Calculated properties

Hf2ZrTiN4 [P3m1, #156] was studied in PET-OMAD-S (machine-learned potential), where its shear modulus (VRH average) equals 145.3 GPa, its polycrystalline Young's modulus (Hill) equals 364.6 GPa, its elastic constant C11 equals 455.7 GPa, its elastic constant C12 equals 157.9 GPa, its elastic constant C13 equals 126.8 GPa and its elastic constant C33 equals 497.5 GPa.
A Sr substitutional on Mo (SrMo) in D019 MoIr3 (1 in 6) was studied in r2SCAN, where its substitutional energy equals 3.1 eV.
Within HSE06+BSE, Ca2SnO4 [I4/mmm] is found to have a BSE refractive index at 589 nm of 2.019.
Within SG4, LaRuIrB2 [I-4m2, #119] is found to have an atomic volume of 15 Å³/atom.
A neutral In monovacancy (VIn) (next to 2 As and 2 P) in In4NP2As [Pmm2, #25] (32-atom cell) was studied in r2SCAN, where its average outward relaxation of the first-neighbor shell around the defect equals -0.394 angstrom and its maximum change in position of a host atom equals 0.638 angstrom.
Within HISS, YZr3N4 [Cmmm, #65] is found to have a density of electronic states g(E) within roughly 0.4 eV on either side of the Fermi level of 0.227 states/eV per atom.
a (10-10)-oriented Cs2ThI6 surface [P-3m1, #164] (21.7 Å film) was studied in r2SCAN+rVV10, where its surface energy σ equals 0.1 J/m2.
Within PET-OMat-S (machine-learned potential), a (0001)-oriented Sc2Hf2Co3 surface [R-3m, #166] (14.0 Å film) is found to have a surface energy σ of 1.4 J/m2.
Within OFR2, a (110)-oriented ZrSnTe4 surface [Imma, #74] (14.0 Å film) (remark: doubtful: it includes the strain energy of another functional's geometry) is found to have a surface energy σ of 0.3 J/m2.
A slab model of the (001) surface of NiHfAs2 (about 13 Å thick (on the ordered crystal's own axes), with Sb for the outermost As) was studied in r2SCAN, where its calculated bandgap equals 0.0 eV.
Within r2SCAN, a Na substitutional on Si (NaSi) in dizirconium silicide [I4/mcm, #140] (12.5% Na) is found to have a unit-cell edge length a of 6.643 angstrom, a c-axis length of 5.387 angstrom, a mean dopant-site bond length (CN = 10) of 2.900 angstrom and a relative change in volume per atom of 2.095 %.
A neutral Ba monovacancy (VBa) (next to 3 N) in Ba6PN2 [P-1, #2] (36-atom cell) was studied in r2SCAN, where its density of electronic states g(E) within roughly 0.4 eV on either side of the Fermi level equals 0.409 states/eV per atom.
Na4Li4HfSnO8 [P-1, #2] was studied in MACE-MPA-0 (machine-learned potential), where its atomic volume equals 12 Å³/atom.
Within PBEsol, a neutral Ca monovacancy (VCa) in Ca2Cu4GaSi3 [P-4m2, #115] (30-atom cell, from the pure elements) is found to have an E_form of 3.8 eV.
Within PBEsol, BaZn2 [Imma] is found to have a formation energy of -0.2 eV atom⁻¹.
Ga substituting for Sn in HgSnBi2 [Fm-3m] (1 in 8) was studied in optPBE-vdW, where its density of electronic states g(E) within roughly 0.4 eV on either side of the Fermi level equals 0.619 states/eV per atom.
An Au substitutional on Pt (AuPt) (site 2 of 2) in D0a NbPt3 (1 in 24) was studied in HSE06, where its substitutional energy equals 1.0 eV.
Within r2SCAN+rVV10, the (100) surface of Ir8Rh2Co [C2/m] (13.2 Å film) (remark: doubtful: it includes the strain energy of another functional's geometry) is found to have a surface energy σ of 3.4 J/m2.
Within r2SCAN+SOC, a Re substitutional on Si (ReSi) in Y5Si3 [P6_3/mcm, #193] (1 in 12) is found to have a density of electronic states g(E) within roughly 0.4 eV on either side of the Fermi level of 0.581 states/eV per atom.
Within r2SCAN, a neutral Cd vacancy in Pb2Cd2SnSe5 [C2/m] (30-atom cell) is found to have a calculated largest energy gap near the Fermi level of 0.279 eV and a calculated highest occupied to lowest unoccupied eigenvalue gap of 0.073 eV.
scandium oxyorthosilicate [I4_1/amd, #141] was studied in DD-r2SCANH, where its calculated largest energy gap near the Fermi level equals 5.794 eV and its calculated highest occupied to lowest unoccupied eigenvalue gap equals 5.794 eV.
Within PBEsol, AlCoNiCu [Pmmm, #47] is found to have a unit-cell edge length a of 3.159 angstrom, a length of lattice vector b of 3.744 angstrom, a c-axis length of 3.762 angstrom, a ρ of 7.770 g/cc, an average distance from each atom to its closest neighbor of 2.449 angstrom and an avg. distance from Cu to its 12 NNs of 2.520 angstrom.
An O substitutional on B (OB) in AlB2-type tantalum diboride [P6/mmm, #191] (1 in 16) was studied in PBEsol (remark: doubtful), where its substitutional energy equals 0.9 eV.
Within HISS, the (001) surface of Fe4Pd4Ni [I4/mmm] (7.2 Å film) (remark: doubtful: it includes the strain energy of another functional's geometry) is found to have a surface energy σ of 1.5 J/m2.
Within LDA, a Sb substitutional on Te (SbTe) (site 4 of 4) in HfSnTe4 [Cmc2_1, #36] (1 in 24) is found to have a calculated highest occupied to lowest unoccupied eigenvalue gap of 0.000 eV.
Fe substituting for Ir in CaMg4Ir [Pmma] (1 in 4) was studied in PBEsol+DMFT, where its maximum dynamically screened moment of a d shell in the paramagnetic state equals 1.907 μB and its maximum short-time (τ = 0) d-shell moment equals 2.164 μB.
A neutral Ga-on-Au antisite defect (GaAu) in LaAuGa2 [R-3m, #166] (32-atom cell) was studied in OFR2, where its density of electronic states g(E) within roughly 0.4 eV on either side of the Fermi level equals 0.449 states/eV per atom.
Within r2SCAN, the (11-20) surface of SrRhAs [P63/mmc] (8.3 Å film) is found to have a density of electronic states g(E) within roughly 0.2 eV on either side of the Fermi level of 0.644 states/eV per atom.
TeSe3O8 [C2, #5] was studied in PBEsol, where its ρ equals 4.862 g/cc, its average distance from each atom to its closest neighbor equals 1.752 angstrom, its unit-cell edge length a equals 6.985 angstrom, its length of lattice vector b equals 6.826 angstrom, its c-axis length equals 7.059 angstrom and its β angle of the conventional unit cell equals 91.80 degrees.
TiNi3Al6 [Amm2, #38] was studied in PBEsol (remark: doubtful: the cell and its end members may not have kept one structure), where its excess enthalpy over a mechanical mixture of I4/mmm Ti2Al3 and I4/mmm Ni2Al3 equals 55.91 meV per atom.
Within HISS, a P substitutional on S (PS) (next to 1 Zn) in Zn2In2S5 [R3m, #160] (1 in 20) is found to have a calculated largest energy gap near the Fermi level of 1.192 eV, a calculated highest occupied to lowest unoccupied eigenvalue gap of 0.000 eV and a largest atomic spin magnetic moment of 0.184 μB. Measurements on undoped Zn2In2S5 (IIIa, R3m) find a band gap of 2.7 eV (300 K, direct, E perpendicular to c, absorption).
Within PET-OMat-S (machine-learned potential), an Y substitutional on Pt (YPt) in Cu3Au-type PtCu3 (1 in 8) is found to have a substitutional energy of 0.6 eV.